First-principles data

Within PET-OMat-S (machine-learned potential), MgPt$_{4}$Ag in F-43m is found to have an atomic volume of 17.5 Å^3/atom.